Q: What does r²SCAN+U give for Zn<sub>2</sub>WO<sub>4</sub> (C2/c)?
A: The shear modulus μ is 45.2 GPa, the elastic modulus is 117 GPa, the transverse contraction ratio is 0.29, the crystallographic density D<sub>x</sub> is 6.71 g/cc, the bulk modulus B is 82.3 GPa and the universal anisotropy factor A<sub>U</sub> is 0.78.

Task: estimate the DFT-r2SCAN result for CaNiAl5 (P4/mmm).
Answer: shear modulus μ 66.8 GPa, elastic modulus 158 GPa, transverse contraction ratio 0.19, crystallographic density D<sub>x</sub> 3.21 g/cc, bulk modulus B 84.0 GPa and universal anisotropy factor A<sub>U</sub> 0.04

Q: What does DFT-r2SCAN give for Sr<sub>6</sub>CdSn(BO<sub>3</sub>)<sub>6</sub> (R-3)?
A: The shear modulus μ is 43.1 GPa, the elastic modulus is 111 GPa, the transverse contraction ratio is 0.28, the crystallographic density D<sub>x</sub> is 4.62 g/cc, the bulk modulus B is 82.2 GPa and the universal anisotropy factor A<sub>U</sub> is 0.46.

Task: estimate the DFT-r2SCAN result for Ca<sub>2</sub>Cu<sub>4</sub>SbAs<sub>3</sub> (P-4m2).
Answer: shear modulus μ 33.9 GPa, elastic modulus 89.4 GPa, transverse contraction ratio 0.32, crystallographic density D<sub>x</sub> 6.09 g/cc, bulk modulus B 82.9 GPa and universal anisotropy factor A<sub>U</sub> 0.10

Q: What does DFT-r2SCAN give for Co2Ta11Se8 (Pnnm)?
A: The shear modulus μ is 46.8 GPa, the elastic modulus is 119 GPa, the transverse contraction ratio is 0.27, the crystallographic density D<sub>x</sub> is 11.2 g/cc, the bulk modulus B is 84.8 GPa and the universal anisotropy factor A<sub>U</sub> is 0.29.

Q: What does r²SCAN+rVV10 give for Au<sub>2</sub>ZrTe<sub>3</sub> (C2/m)?
A: The shear modulus μ is 20.3 GPa, the elastic modulus is 53.4 GPa, the transverse contraction ratio is 0.31, the crystallographic density D<sub>x</sub> is 8.87 g/cc, the bulk modulus B is 45.6 GPa and the universal anisotropy factor A<sub>U</sub> is 0.84.

Task: estimate the DFT-r2SCAN result for NbMo<sub>2</sub>B<sub>4</sub> (Immm).
Answer: shear modulus μ 215 GPa, elastic modulus 526 GPa, transverse contraction ratio 0.22, crystallographic density D<sub>x</sub> 7.92 g/cc, bulk modulus B 315 GPa and universal anisotropy factor A<sub>U</sub> 0.14

As measured, NiCo2O4 (spinel, Fd-3m) has a density of 6.015 g/cm³ (X-ray density).
Task: estimate the r²SCAN+U result for inverse spinel NiCo<sub>2</sub>O<sub>4</sub> (Imma).
Answer: shear modulus μ 78.1 GPa, elastic modulus 209 GPa, transverse contraction ratio 0.34, crystallographic density D<sub>x</sub> 6.10 g/cc, bulk modulus B 206 GPa and universal anisotropy factor A<sub>U</sub> 0.79

Q: What does DFT-r2SCAN give for BaAg<sub>2</sub>Nb<sub>2</sub>O<sub>7</sub> (Imm2)?
A: The shear modulus μ is 46.6 GPa, the elastic modulus is 124 GPa, the transverse contraction ratio is 0.33, the crystallographic density D<sub>x</sub> is 6.23 g/cc, the bulk modulus B is 114 GPa and the universal anisotropy factor A<sub>U</sub> is 1.0.

Q: What does DFT-r2SCAN give for VMnNiIr (Pmmm)?
A: The shear modulus μ is 95.7 GPa, the elastic modulus is 247 GPa, the transverse contraction ratio is 0.29, the crystallographic density D<sub>x</sub> is 11.6 g/cc, the bulk modulus B is 194 GPa and the universal anisotropy factor A<sub>U</sub> is 1.1.

Task: estimate the DFT-r2SCAN result for La4PtO7 (C2/m).
Answer: shear modulus μ 57.4 GPa, elastic modulus 150 GPa, transverse contraction ratio 0.30, crystallographic density D<sub>x</sub> 7.67 g/cc, bulk modulus B 119 GPa and universal anisotropy factor A<sub>U</sub> 1.2

Q: What does DFT-r2SCAN give for TaNi9Si2 (P4/mmm)?
A: The shear modulus μ is 111 GPa, the elastic modulus is 289 GPa, the transverse contraction ratio is 0.30, the crystallographic density D<sub>x</sub> is 9.67 g/cc, the bulk modulus B is 239 GPa and the universal anisotropy factor A<sub>U</sub> is 0.38.

Q: What does DFT-r2SCAN give for TmCoSi2 (Cmcm)?
A: The shear modulus μ is 63.4 GPa, the elastic modulus is 165 GPa, the transverse contraction ratio is 0.30, the crystallographic density D<sub>x</sub> is 7.56 g/cc, the bulk modulus B is 137 GPa and the universal anisotropy factor A<sub>U</sub> is 0.22.

Task: estimate the DFT-r2SCAN result for YSc2Ni (Pnma).
Answer: shear modulus μ 25.8 GPa, elastic modulus 68.3 GPa, transverse contraction ratio 0.32, crystallographic density D<sub>x</sub> 4.37 g/cc, bulk modulus B 63.3 GPa and universal anisotropy factor A<sub>U</sub> 0.16

Task: estimate the DFT-r2SCAN result for Hf<sub>2</sub>NbSn (P4/mmm).
Answer: shear modulus μ 59.5 GPa, elastic modulus 155 GPa, transverse contraction ratio 0.31, crystallographic density D<sub>x</sub> 11.6 g/cc, bulk modulus B 133 GPa and universal anisotropy factor A<sub>U</sub> 0.95

Q: What does r²SCAN+U give for NiIrF<sub>6</sub> (P-31c)?
A: The shear modulus μ is 32.6 GPa, the elastic modulus is 83.1 GPa, the transverse contraction ratio is 0.28, the crystallographic density D<sub>x</sub> is 6.39 g/cc, the bulk modulus B is 60.5 GPa and the universal anisotropy factor A<sub>U</sub> is 0.72.

Q: What does DFT-r2SCAN give for La<sub>4</sub>ZnGa<sub>2</sub> (R-3m)?
A: The shear modulus μ is 16.3 GPa, the elastic modulus is 43.5 GPa, the transverse contraction ratio is 0.33, the crystallographic density D<sub>x</sub> is 6.14 g/cc, the bulk modulus B is 43.3 GPa and the universal anisotropy factor A<sub>U</sub> is 0.69.

Task: estimate the r²SCAN+U result for Ba<sub>2</sub>MoO<sub>4</sub> (Immm).
Answer: shear modulus μ 59.8 GPa, elastic modulus 154 GPa, transverse contraction ratio 0.29, crystallographic density D<sub>x</sub> 6.52 g/cc, bulk modulus B 121 GPa and universal anisotropy factor A<sub>U</sub> 0.43

Task: estimate the DFT-r2SCAN result for HfPdAu (P4/nmm).
Answer: shear modulus μ 65.8 GPa, elastic modulus 176 GPa, transverse contraction ratio 0.33, crystallographic density D<sub>x</sub> 15.2 g/cc, bulk modulus B 175 GPa and universal anisotropy factor A<sub>U</sub> 1.3

Q: What does DFT-r2SCAN give for RhRuTe4 (P21/c)?
A: The shear modulus μ is 68.5 GPa, the elastic modulus is 170 GPa, the transverse contraction ratio is 0.24, the crystallographic density D<sub>x</sub> is 8.77 g/cc, the bulk modulus B is 110 GPa and the universal anisotropy factor A<sub>U</sub> is 0.23.

Task: estimate the DFT-r2SCAN result for Ti<sub>4</sub>NiZn (P4/mmm).
Answer: shear modulus μ 58.9 GPa, elastic modulus 154 GPa, transverse contraction ratio 0.31, crystallographic density D<sub>x</sub> 5.72 g/cc, bulk modulus B 134 GPa and universal anisotropy factor A<sub>U</sub> 1.4

Q: What does r²SCAN+rVV10 give for BaCaMgAs2 (Cmc21)?
A: The shear modulus μ is 30.4 GPa, the elastic modulus is 74.6 GPa, the transverse contraction ratio is 0.23, the crystallographic density D<sub>x</sub> is 4.18 g/cc, the bulk modulus B is 44.0 GPa and the universal anisotropy factor A<sub>U</sub> is 0.35.

Q: What does r²SCAN+U give for Bi<sub>5</sub>Fe<sub>2</sub>O<sub>12</sub> (C2/m)?
A: The shear modulus μ is 47.3 GPa, the elastic modulus is 127 GPa, the transverse contraction ratio is 0.34, the crystallographic density D<sub>x</sub> is 8.66 g/cc, the bulk modulus B is 132 GPa and the universal anisotropy factor A<sub>U</sub> is 0.31.

Q: What does DFT-r2SCAN give for La<sub>5</sub>Zn<sub>2</sub>Sn<sub>5</sub> (C2/m)?
A: The shear modulus μ is 25.8 GPa, the elastic modulus is 66.9 GPa, the transverse contraction ratio is 0.30, the crystallographic density D<sub>x</sub> is 6.69 g/cc, the bulk modulus B is 54.2 GPa and the universal anisotropy factor A<sub>U</sub> is 2.4.

Task: estimate the r²SCAN+rVV10 result for C₆H₄AgN₃O₃ (No. 2).
Answer: shear modulus μ 14.2 GPa, elastic modulus 36.6 GPa, transverse contraction ratio 0.29, crystallographic density D<sub>x</sub> 2.79 g/cc, bulk modulus B 24.3 GPa and universal anisotropy factor A<sub>U</sub> 5.6

Task: estimate the DFT-r2SCAN result for Y3MgFe (C2/m).
Answer: shear modulus μ 19.2 GPa, elastic modulus 49.9 GPa, transverse contraction ratio 0.30, crystallographic density D<sub>x</sub> 4.22 g/cc, bulk modulus B 41.2 GPa and universal anisotropy factor A<sub>U</sub> 0.57

Q: What does DFT-r2SCAN give for Sr2Pt2Zn (Immm)?
A: The shear modulus μ is 32.0 GPa, the elastic modulus is 83.8 GPa, the transverse contraction ratio is 0.31, the crystallographic density D<sub>x</sub> is 8.95 g/cc, the bulk modulus B is 71.4 GPa and the universal anisotropy factor A<sub>U</sub> is 0.27.

Task: estimate the DFT-r2SCAN result for ScCo4Pd (F-43m).
Answer: shear modulus μ 68.6 GPa, elastic modulus 181 GPa, transverse contraction ratio 0.32, crystallographic density D<sub>x</sub> 8.23 g/cc, bulk modulus B 167 GPa and universal anisotropy factor A<sub>U</sub> 0.11

Q: What does DFT-r2SCAN give for TaFe<sub>5</sub>Pt<sub>6</sub> (Cmmm)?
A: The shear modulus μ is 99.6 GPa, the elastic modulus is 260 GPa, the transverse contraction ratio is 0.31, the crystallographic density D<sub>x</sub> is 15.8 g/cc, the bulk modulus B is 224 GPa and the universal anisotropy factor A<sub>U</sub> is 0.86.

Task: estimate the r²SCAN+U+rVV10 result for NiMn<sub>3</sub>O<sub>8</sub> (R-3m).
Answer: shear modulus μ 53.2 GPa, elastic modulus 131 GPa, transverse contraction ratio 0.23, crystallographic density D<sub>x</sub> 4.73 g/cc, bulk modulus B 46.3 GPa and universal anisotropy factor A<sub>U</sub> 12

Q: What does DFT-r2SCAN give for Ti3WC4 (R-3m)?
A: The shear modulus μ is 216 GPa, the elastic modulus is 521 GPa, the transverse contraction ratio is 0.20, the crystallographic density D<sub>x</sub> is 7.67 g/cc, the bulk modulus B is 293 GPa and the universal anisotropy factor A<sub>U</sub> is 0.04.

Q: What does r²SCAN+rVV10 give for Nb<sub>2</sub>Te<sub>9</sub> (P-1)?
A: The shear modulus μ is 9.9 GPa, the elastic modulus is 25.3 GPa, the transverse contraction ratio is 0.28, the crystallographic density D<sub>x</sub> is 6.13 g/cc, the bulk modulus B is 16.1 GPa and the universal anisotropy factor A<sub>U</sub> is 2.6.